Calculated properties

r2SCAN+rVV10 gives a C atom (bonded to 2 H and 2 C; C-C 1.52 to 1.53 Å) of intact adsorbed BuOH on dried amorphous SiO2, with strained, exposed Si and 1.4 free OH per nm² (coverage 0.69 per nm²) (remark: one small patch, and a learned potential made the glass; the surface is metastable, as it has a lower form) a distance from C to its nearest bonded H neighbour of 1.09 Å, a maximum C–H bond length of 1.10 Å and a height above the topmost non-hydrogen atom of the adsorbate-free surface of -0.3 Å.
r2SCAN+rVV10 gives a C atom (in C3H9HfNO; bonded to 3 H and N) of the adsorbed product of the step (O)2Hf(NEtMe)2* + H2O → (O)2Hf(NEtMe)(OH)* + HNEtMe (earlier: Hf(NEtMe)4 binds at O-H and loses NEtMe as HNEtMe, then the grafted group loses NEtMe as HNEtMe to another O-H) on hydroxylated monoclinic HfO2(-111), with 2.3 terminal OH and 2.3 bridging OH per nm² (coverage 0.76 per nm²) (remark: the product may have lower forms) a distance from C to its nearest bonded H neighbour of 1.09 Å, a maximum C–H bond length of 1.10 Å, a C–N bond length of 1.45 Å and a height above the topmost non-hydrogen atom of the adsorbate-free surface of 3.3 Å.
r2SCAN+rVV10 gives a C atom (in C2H5Zn; bonded to 3 H and C) of the adsorbed product of the step ZnEt2 → ZnEt* + Et* on O-precovered Ru(0001) (0.25 ML, hcp sites, 2×2) (coverage = 0.99/nm2) (remark: the product may have lower forms) a distance from C to its nearest bonded H neighbour of 1.09 Å, a maximum C–H bond length of 1.10 Å, a C–C bond length of 1.53 Å and a height above the topmost non-hydrogen atom of the adsorbate-free surface of 3.1 Å.
r2SCAN+rVV10 gives a C atom (bonded to 3 H and N; C-N 1.36 Å; one of 2 alike) of intact adsorbed HfCp(NMe2)3 on Ir(111) with a quarter monolayer of O adsorbed at fcc hollows in a (2×2) pattern (coverage = 0.98/nm2) a distance from C to its nearest bonded H neighbour of 1.09 Å, a maximum C–H bond length of 1.27 Å and a height above the topmost non-hydrogen atom of the adsorbate-free surface of 1.7 Å.